DFT results

When decohesion between adjacent (001) planes in NiSi [Pnma] (MnP-type structure, axes b < a < c, cut between atomic planes 0.93 Å apart, with Si outermost on both sides) is calculated with r²SCAN, the cohesive stress at a rigid separation of 1.4 Å is 16.2 GPa, the cohesive stress at a rigid separation of 1.9 Å is 8.00 GPa, the cohesive stress at a rigid separation of 2.6 Å is 2.74 GPa and the cohesive stress at a rigid separation of 3.6 Å is 0.57 GPa.

We ran HSE06 on r2SCAN geometries on an O atom (bonded to 2 In, 1 Ga and 1 Zn; 3.26 Å from the defect) at an O vacancy (charge +2; the missing O was bonded to 2 In and 1 Zn; nearest metals In at 1.9 Å, In at 2.3 Å, Zn at 2.4 Å, Ga at 3.4 Å and Ga at 3.5 Å) in InGaZnO4 in the amorphous phase (remark: such values missed their lab check; a learned potential made the glass; includes a lasting rearrangement of the glass) and found that its ¹⁷O quadrupolar coupling constant C_Q is 3.89 MHz.

When the ligand transfer F* + AlCl(CH3)2 → Cl* + AlF(CH3)2, which hands Cl to a top Hf atom (originally bonded to 6 F) on glassy HfF4 (1.39 nm² cell) is calculated with r2SCAN+rVV10 (remark: one site of one small amorphous model), the chlorine-hafnium distance in the transition-state geometry, for the bond that forms is 2.37 angstrom, the aluminum-fluorine distance in the transition-state geometry, for the bond that forms is 3.03 angstrom, the r(Al-Cl) at the TS, bond broken is 3.52 angstrom, the r(F-Hf) at the TS, bond broken is 1.92 angstrom and the lower bound on the imaginary-mode wavenumber of the transition state is 63 1/cm.

When a H interstitial (H_i) in C40 MoSi2 (with the pure elements as reservoirs) is calculated with r2SCAN with HSE06 band edges (remark: an unsure finite-size correction; not checked against measurements), the E_form (EF at midgap) is 1.85 eV and the favored charge state for the Fermi level at the gap center is 1 e.

When the reaction OMe* + SiMe3(NMe2) → NMe2* + SiMe3(OMe) (SiMe3(NMe2) = (dimethylamino)trimethylsilane) on low-cristobalite SiO2(101) carrying 4.9 surface-bound OCH3 species per nm² (1.63 nm² cell, gas at 10 Pa) is calculated with transition-state theory on HSE06-D3(BJ)//r2SCAN+rVV10 (remark: r2SCAN+rVV10 missed its lab check on sticking probabilities; a lower, reacted state exists), the log10 of the net turnover frequency in s⁻¹ at 150 °C, neglecting competing reactions is -23.2, the log10 of the net turnover frequency in s⁻¹ at 250 °C, neglecting competing reactions is -19.7, the log10 of the net turnover frequency in s⁻¹ at 350 °C, neglecting competing reactions is -17.3 and the log10 of the net turnover frequency in s⁻¹ at 450 °C, neglecting competing reactions is -15.5.

When an In atom (bonded to 6 O at 2.10 to 2.35 Å) in amorphous mixed oxide of indium, gallium and zinc in the atomic proportions 2:1:2 (defect-free, quenched sample 4) is calculated with r2SCAN with semicore states (remark: such values missed their lab check, which had only other elements; a learned potential made the glass), the ¹¹⁵In nuclear quadrupole coupling constant (C_Q) is 182 MHz.

We ran HSE06 on r2SCAN geometries on an O atom (bonded to 4 In; 3.17 Å from the defect) at an O vacancy holding one H (charge +1; as H on metal; the missing O was bonded to 4 In; nearest metals In at 1.9 Å, In at 2.3 Å, In at 2.3 Å, In at 2.4 Å and In at 3.8 Å) in amorphous mixed oxide of indium, gallium and zinc in the atomic proportions 5:1:6 (remark: such values missed their lab check; a learned potential made the glass; the sign means little, as η is near 1) and found that its ¹⁷O quadrupolar coupling constant C_Q is -1.66 MHz.

When YCo2Si2 [I4/mmm] is calculated with r2SCAN with spin–orbit coupling + Boltzmann transport (remark: the same calculation in r2SCAN missed its lab check), the a-axis phonon-limited resistivity at 373 K is 21.9 μΩ-cm, the ρph along the c axis at 373 K is 10.6 μΩ-cm and the ρph,avg at 373 K (average over directions) is 16.1 μΩ-cm.

When the O atom (of those within 4 Å) whose 1s level changes most at an O vacancy holding one H (charge +1) in amorphous In-Zn oxide (In:Zn = 1:5) is calculated with LAK ΔSCF on r2SCAN geometries (remark: not checked against measurements; a learned potential made the glass; without the cell's charged background, about 0.2 eV higher per unit of positive charge; some sites include a lasting rearrangement of the glass), the mean O 1s core-level binding-energy shift over 6 sites (relative to the O mean in the defect-free film) is -0.01 eV, the minimum ΔEB(O 1s) over 6 sites, referenced to the mean for O in the defect-free film is -0.84 eV and the ΔBE(O 1s) relative to the O mean in the defect-free film (max of 6 sites) is 0.63 eV.

We ran RPBE//r2SCAN+rVV10 on the ligand transfer F* + Hacac → acac* + HF, which hands acac to a top Al atom (originally bonded to 6 F) on α-AlF3(01-12) at its sixfold-coordinated site (1.92 nm² cell) (remark: not checked against measurements) and found that its E_ads of the reactant prior to reaction (more negative = stronger binding) is -0.99 eV, its E(adsorbed products) − E(separated reactants) is -0.63 eV and its reaction energy from the separated reactants to the separated products, in the surface's lowest form found is -0.24 eV.

When a surface Ti atom (bonded to 5 N, and to N of the adsorbate; 0.1 Å below the adsorbate-free surface's top heavy atom) beside intact adsorbed trisilylamine on clean TiN(100) (coverage 0.86 per nm²) is calculated with r2SCAN ΔSCF on r2SCAN+rVV10 geometries (remark: its lab check passed, but had no case like this; its calibration, in a metal, may not carry over; at best metastable, as a reacted form is lower), the Ti 2p3/2 BE (vs. EF, one-point calibration to experiment) is 454.64 eV.

When the surface reaction CH2NC_ads → CHNC_ads + H_ads on CoSi(100), Co/Si termination is calculated with harmonic transition-state theory on rev-vdW-DF2 (remark: this method missed its lab check on barriers), the decadic logarithm of the forward rate coefficient in s⁻¹ at 200 °C is 9.1, the decadic logarithm of the forward rate coefficient in s⁻¹ at 300 °C is 9.8, the decadic logarithm of the forward rate coefficient in s⁻¹ at 400 °C is 10.2 and the common logarithm of the rate constant of the back reaction in s⁻¹ per site, at 300 °C and unit coverages is 11.8.